Within r²SCAN on PBEsol geometries, argon replacing tantalum at the pure screw (1/2)⟨111⟩ dislocation in Ta in No. 229 (Burgers vector 1/2⟨111⟩, line along ⟨111⟩, one defect per 8.5 Å of line) (remark: this method missed its lab check) is found to have a binding energy to the dislocation (positive if they attract) of 0.54 eV.
Within r²SCAN, an O atom (bonded to 3 In and 1 Zn at 1.94 to 2.52 Å) in In-Zn-O in the amorphous phase (In:Zn at. ratio 5:1) (defect-free, quenched sample 6) (remark: such values missed their lab check; a learned potential made the glass) is found to have a quadrupole coupling C_Q of ¹⁷O of 1.98 MHz and a field-gradient asymmetry η of 0.53.
An O atom (bonded to 1 In and 3 Zn; 3.47 Å from the defect) at an O vacancy (charge 0; the missing O was bonded to 1 In, 1 Ga and 1 Zn; nearest metals Ga at 1.7 Å, Zn at 1.8 Å, Zn at 2.6 Å, In at 2.9 Å and Ga at 3.7 Å) in amorphous 2:1:2 indium-gallium-zinc oxide was studied in r²SCAN (remark: not checked against measurements; a learned potential made the glass; with the core hole its sign may differ), where its initial-state O 1s binding-energy shift (relative to its element's mean in the defect-free film) equals 0.14 eV and its initial-state O 1s binding-energy shift (relative to the same atom without the defect) equals 0.03 eV.
Within ωB97X-D3(BJ), the reactant complex of the gas-phase abstraction Co(Me-amd)2 + CH3 → Co(CH3NC(CH3)NCH2)(Me-amd) + CH4 (triplet; Me-amd: N,N'-dimethylacetamidinate) is found to have a C-H distance (bond that the reaction breaks) of 1.10 Å, a C-H Mayer bond order (bond that the reaction breaks) of 0.96, a C-H distance (bond that the reaction forms) of 2.97 Å and a C-H Mayer bond order (bond that the reaction forms) of 0.00.
A Si atom (bonded to 2 H, and to O of the surface) of intact adsorbed SiH2 on dimerized Si(100) (2×1) fully covered by OH/H pairs, one per dimer, with the OH groups in line along one side of the row (coverage 0.85 per nm²) was studied in r²SCAN ΔSCF on r²SCAN+rVV10 geometries (remark: not checked against measurements; the surface is metastable, as it has a lower form; at best metastable, as a reacted form is lower), where its core-level Si 2p3/2 binding-energy shift (relative to Si bonded to 2 H in gaseous SiH2) equals -3.90 eV, its initial-state part of the Si 2p3/2 shift (relative to Si bonded to 2 H in gaseous SiH2) equals -1.33 eV and its final-state (screening) part of the Si 2p3/2 shift (relative to Si bonded to 2 H in gaseous SiH2) equals -2.57 eV.
the gas-phase reaction Cr(CO)5(NCMe) → Cr(CO)5 + MeCN (NCMe: acetonitrile) was studied in ωB97M-V//PBE0-D3(BJ) (remark: this method missed its lab check), where its Gibbs energy of reaction at 500 K and 1 bar equals 40 kJ/mol and its Gibbs energy of reaction at 700 K and 1 bar equals 7 kJ/mol.
SiH2Cl2(ads) → SiH2Cl(ads) + Cl(ads) on NiSi2(111) (Si termination, Ni precoverage 15.6 nm⁻²) (1.15 nm² cell) was studied in harmonic transition-state theory on rev-vdW-DF2 (remark: this method missed its lab check on clean surfaces' barriers), where its log10 of the backward rate constant in s⁻¹ (300 °C, per site at unit coverages) equals 9.5 and its log10 of the reaction probability per collision from the gas (300 °C) equals 0.0.
Within HSE, a Ge dangling bond with three O back-bonds plus an added H atom near the interface between GeO2 and Ge(110) (2.0 Å into the amorphous GeO2 from interface 2) (remark: one site in one model) is found to have a net spin moment (charge state 0) of 0.00 μB.
A vacancy of Ga in zinc-blende GaSb in F-43m (net spin 1 μB at charge -2 and 0 μB at charge -3) was studied in DD-r²SCAN + one-dimensional multiphonon theory with HSE06 coupling (remark: depends on the cell's size; other routes probably dominate; such values missed their lab check badly, and real capture can be far faster), where its direct multiphonon capture cross-section at 300 K (electron capture at charge -2) equals 1.6e-18 cm².
Within PBEsol at r²SCAN's lattice, the (H_i–Cd_In) defect complex in ZB InP (charge 0, C3v symmetry) is found to have a bond length H-P (at the defect, 64-site cell, one k-point) of 1.434 Å.
Within r²SCAN on HSE06 geometries, the (N_O–La_Hf) defect complex in monoclinic HfO2 in No. 14 (charge -1, spin 1/2, on the O site with 4 Hf at a mean 2.20 Å, about C1 symmetry, nucleus: La with 6 O at 2.23 to 2.44 Å and 1 N at 2.42 Å, part of the defect, 2.42 Å from the atom with the most spin) (remark: this charge is never the stable one; the isotropic part lacks core polarization) is found to have an isotropic ¹³⁹La hyperfine coupling a of 189 MHz and an axial ¹³⁹La hyperfine coupling b (A∥ = a + 2b) of 76.5 MHz.
Within harmonic transition-state theory on optB88-vdW//rev-vdW-DF2, the reaction Si2Cl6* → SiCl2SiCl3* + Cl* on Si-terminated C54-TiSi2(111) precovered with 8.8 Br per nm² (1.36 nm² cell) (remark: the same calculation in rev-vdW-DF2 missed its lab check on clean surfaces' barriers; the surface itself rearranges; the layer rearranges into a lower form than its reference; the layer has a lower arrangement that the search missed; the barrier may be too high, as the path starts above the reactants' lowest state; counts from the reactant's rearranged layer; the top may be too high, as its layer is in a higher form than the reactant's; the search may have missed a lower arrangement of the layer; may include a further rebuilding of the surface; the layer is metastable; the barrier may be too low, as DFT didn't follow the whole path; may be too fast, as any rise to the separated fragments isn't counted) is found to have a log10 of the forward rate constant in s⁻¹ (200 °C) of -19.7, a log10 of the forward rate constant in s⁻¹ (300 °C) of -14.0 and a log10 of the forward rate constant in s⁻¹ (400 °C) of -10.0.
Within LAK on r²SCAN geometries, cubic In2O3 (space group Ia-3) in which Zr replaces 1.56% of the In atoms (4.8×10²⁰ cm⁻³) (periodic array of neutral dopants, site beside 6 O, at the undoped r2SCAN lattice, site symmetry 2, no spin-orbit coupling) (remark: not checked against measurements; another form is close in energy, and other methods may prefer it) is found to have a band velocity relative to the undoped band's (corrected for the array's band folding, at the Fermi surface) of 0.98, a spectral weight kept by the unfolded band (at the Fermi surface) of 99 %, a share of the band on Zr (at the Fermi surface) of 0.3 % and a share of the band on the replaced atom before doping (at the Fermi surface) of 0.9 %.
An O atom (bonded to 1 In, 1 Ga and 1 Zn; 2.69 Å from the defect) at an O vacancy (charge +2; the missing O was bonded to 1 In, 1 Ga and 1 Zn; nearest metals Ga at 1.8 Å, Zn at 2.1 Å, In at 2.4 Å, Zn at 3.3 Å and In at 3.4 Å) in amorphous 5:1:3 indium-gallium-zinc oxide was studied in r²SCAN (remark: not checked against measurements; a learned potential made the glass; without the cell's charged background, about 0.2 eV higher per unit of positive charge; with the core hole its sign may differ), where its initial-state O 1s binding-energy shift (relative to its element's mean in the defect-free film) equals -0.20 eV and its initial-state O 1s binding-energy shift (relative to the same atom without the defect) equals 0.04 eV.
Within r²SCAN-D4/SMD//B3LYP-D4, the aqueous oxidation of the Si-P bond of SiH2(OH)-PH2 (a cluster model of phosphorus-doped silicon) by H2O2 (3 further explicit waters, etchant at 1 mol/L, multistep oxidation) (remark: this method missed its lab check) is found to have a Gibbs energy barrier at 25 °C (largest rise from the reactants or any minimum reached first) of 59.8 kJ/mol and a log10 of the Eyring rate per bond in s⁻¹ (25 °C, 1 mol/L of etchant) of 2.3.
Within rev-vdW-DF2, the band of the bend of OH bonded to Ga (the lower in wavenumber of 2 such; one mode per cell) at the reacting site before the step O-H* + MoO2Cl2 → O-MoO2Cl* + HCl on amorphous InGaZnO4 with a surface OH density of 6.9 nm⁻² (1.2 nm² cell) (remark: such values missed their lab check in r2SCAN+rVV10; one small patch, and a learned potential made the glass) is found to have a harmonic wavenumber of 824 cm-1.
Within harmonic transition-state theory on rev-vdW-DF2, HCOOH* dissociation to COOH* and H* on the PhEt-covered Ru(10-15) surface (1.8 PhEt/nm²) (1.69 nm² cell, PhEt: ethylbenzene) (remark: this method missed its lab check on clean surfaces' barriers; any barrier to entering the layer is left out; the saddle is mainly another motion than the bond's breaking) is found to have a log10 of the reaction probability per collision from the gas (300 °C, if the layer doesn't block it) of 0.0.
The C_i-H_i defect pair in Rh in No. 225 (108-site supercell, 4.67 Å apart, sharing no host neighbours, C beside 6 Rh, H beside 6 Rh) was studied in RPBE on rescaled r²SCAN geometries (remark: not checked against measurements), where its binding energy (positive if they attract) equals -0.011 eV.
An N atom (bonded to 3 Si at 1.69 to 1.78 Å; 0.0 Å from the defect's centre; 0.2 Å into the Si0.75Ge0.25 from the interface) at an N dangling bond (backed by two Si) (charge +1; 0.2 Å into the Si0.75Ge0.25 from the interface) in a stack of nitrided SiO2 on Si0.75Ge0.25(110) pseudomorphic to Si was studied in HSE (remark: one small model of the interface; the defect has rebonded away from its first site), where its intrinsic-atomic-orbital (IAO) charge of N (ground state) equals -1.06 e.
parallel-stacked bilayer MoS2 along the AbA BcB → AbA CaC sliding path (under a vertical pressure of 8 GPa, sites lettered from the bottom, anions in capitals) was studied in rev-vdW-DF2 (remark: not checked against measurements), where its peak interlayer shear stress equals 1918 MPa.
solid Pb(C6H12NS2)2 (C6H12NS2 has SMILES CCN(C(=S)[S-])C(C)C) (molecular crystal, space group C2/c, 2 formula units per primitive cell) was studied in PBE0-D4//rev-vdW-DF2 (remark: the same calculation in rev-vdW-DF2 missed its lab check on differences between like compounds; melting and decomposition are ignored; this method overstates metal-organics' vapor pressures, on average over tenfold; a very soft mode may overstate the entropy and pressure), where its log10 of the vapor pressure in Pa (25 °C) equals -9.3, its log10 of the vapor pressure in Pa (225 °C) equals 1.8, its log10 of the vapor pressure in Pa (275 °C) equals 3.3, its log10 of the vapor pressure in Pa (325 °C) equals 4.5 and its sublimation temperature at a vapor pressure of 1 Torr equals 507 K.
the aqueous conversion of [Zr(C6H5O7)(H2O)5]⁺ (square antiprismatic, singlet, ligand bound by 1 alcohol O and 2 carboxyl O, protonated at carboxyl O) to [Zr(C6H6O7)(OH)(H2O)4]⁺ (pentagonal bipyramidal, singlet, ligand bound by 1 alcohol O and 1 carboxyl O, protonated at carboxyl O ×2) (balanced by liquid water; ligand, in any protonation state: citrate) was studied in r²SCAN-D4/SMD//B3LYP-D4 with no outer waters (remark: not checked against measurements), where its standard Gibbs energy change at 25 °C equals 13.2 kJ/mol.
Within r²SCAN ΔSCF on r²SCAN+rVV10 geometries, a C atom (in C4H10AlO; bonded to 3 H and C; one of 2 alike) of the adsorbed product of the step N-H* + AlMe2(OiPr) → N-AlMe(OiPr)* + CH4 on α-cristobalite SiO2(101) with 4.9 NH2 per nm² (coverage 0.61 per nm²) (remark: not checked against measurements; one of several forms of this termination; the surface is metastable, as it has a lower form; the product may have lower forms) is found to have a core-level C 1s binding-energy shift (relative to C bonded to 3 H and C in gaseous AlMe2(OiPr)) of -1.64 eV, an initial-state part of the C 1s shift (relative to C bonded to 3 H and C in gaseous AlMe2(OiPr)) of -0.87 eV and a final-state (screening) part of the C 1s shift (relative to C bonded to 3 H and C in gaseous AlMe2(OiPr)) of -0.77 eV.
Within harmonic transition-state theory on r²SCAN+rVV10//rev-vdW-DF2, the reaction cyclo[C(CH3)CH2CH2CH2CH2]* → cyclo[C(CH3)CH2CH2CH2CH]* + H* on Hf/N-terminated HfN(100) (remark: the same calculation in rev-vdW-DF2 missed its lab check on barriers) is found to have a log10 of the forward rate constant in s⁻¹ (200 °C) of 1.1, a log10 of the forward rate constant in s⁻¹ (300 °C) of 3.2, a log10 of the forward rate constant in s⁻¹ (400 °C) of 4.8 and a log10 of the backward rate constant in s⁻¹ (300 °C, per site at unit coverages) of 1.3.